We ran HSE06 hybrid DFT on Al2As6BGa3 (space group P3m1, no. 156) and found that its calculated band gap is 0.7 eV. We ran HSE12s on BaCu4La (space group P6/mmm, no. 191) (with the lattice vectors of BaLaZn4) and found that its calculated band gap is 0.0 eV. When Mg2Pb2SnS5 (space group R3m) (+1.2% uniaxial strain along [0001]) is calculated with optB86b-vdW, the calculated band gap is 0.3 eV. We ran DD-PBE0 on AsSeCl (space group C2/m) (at 3 GPa) and found that its calculated band gap is 1.4 eV. We ran HSE06 hybrid DFT on Ba2O6PbPt2Sr (space group Cm, no. 8) ((010) plane strained biaxially by -0.8%) and found that its calculated band gap is 1.8 eV. We ran r2SCAN meta-GGA on Cd5S3Te2 (space group I-4m2, no. 119) and found that its calculated band gap is 0.9 eV. When CdS0.6Te0.4 (alloy) is measured, the optical gap is 1.54 eV (film, direct allowed transition, Tauc plot). We ran HSE06 hybrid DFT on KY2NbO6 (space group C2/m) and found that its calculated band gap is 5.4 eV. We ran HSE06 hybrid DFT on AlIn5N3P3 (space group P3m1, no. 156) and found that its calculated band gap is 0.0 eV.